Simulation summary

| Crystal | Space group | Theory | Remark | Enthalpy of formation [eV/atom] |
|---|---|---|---|---|
| Zn₂PtZr | Cmcm, #63 | DFT (PBEsol) | - | -0.65 |
| ordered GeS₀.₆Se₀.₄ | Immm, #71 | DFT (PBEsol) | - | -0.26 |
| Pt₃Se₄Te₂ | P3̄m1, #164 | rVV10 | - | -0.33 |
| InAl4P4As | R3m | r2SCAN meta-GGA | - | -0.63 |
| Zr₃Hf₃As₃P₂N | Cm, #8 | optB86b-vdW | doubtful: it includes the strain energy of another functional's geometry | -1.30 |
| KSeO₂Cl | P2₁/m, #11 | DFT (PBEsol) | - | -1.23 |
| AgCd2AlS4 | I-42m | WC | doubtful: it includes the strain energy of another functional's geometry | -0.72 |
| PbGeSi₃ | R3m, #160 | r2SCAN+rVV10 | - | 0.25 |
| HgLiFrS₂ | I4̄m2, #119 | PBEsol+SOC | doubtful: it includes the strain energy of another functional's geometry | -0.91 |
| PdCo₂FeN | P4/mmm, #123 | optB86b-vdW | - | -0.12 |
| SnCuZr | P6₃mc, #186 | PET-OMAD-S (machine-learned potential) | - | -0.46 |
| NbFeCoSi | F-43m | DFT (PBEsol) | - | -0.45 |
| Ga₅CuSc₃ | P6̄2m, #189 | DFT (PBEsol) | - | -0.62 |
| Hg₂CdSeTe₂ | P3m1, #156 | HSE06 hybrid DFT | - | -0.37 |
| SnGe4SiN8 | R3m | r2SCAN meta-GGA | doubtful: two programs disagree under PBEsol | -0.10 |
| ZrNbTa2Ge2 | P4mm | DFT (PBEsol) | - | -0.52 |